Calculations on an In atom (bonded to 5 O; 3.48 Å from the defect) at interstitial H (charge +1; as a hydroxyl; nearest metals In at 2.5 Å, Zn at 2.6 Å, In at 2.6 Å, Zn at 2.7 Å and Ga at 2.9 Å) in low-density amorphous InGaZnO$_4$ (5.53 g/cm³) with HSE06 on r2SCAN geometries (remark: such values missed their lab check, which had only other elements; a learned potential made the glass; includes a lasting rearrangement of the glass) yield a quadrupole coupling C_Q of ¹¹⁵In of 170 MHz.

Calculations on an In atom (bonded to 5 O; 3.77 Å from the defect) at an O vacancy holding one H (charge -1; as H on metal; the missing O was bonded to 1 Ga and 3 Zn; nearest metals Ga at 1.7 Å, Zn at 2.0 Å, Zn at 2.7 Å, Zn at 3.1 Å and Zn at 3.2 Å) in amorphous In-Ga-Zn oxide (In:Ga:Zn = 1:3:6) with LAK on r2SCAN geometries (remark: such values missed their lab check, which had only other elements; a learned potential made the glass; it may ionize in a larger cell; metals trap two of the electrons, and in HSE06 such forms are almost never as stable as charge +1) yield a quadrupole coupling C_Q of ¹¹⁵In of -176 MHz.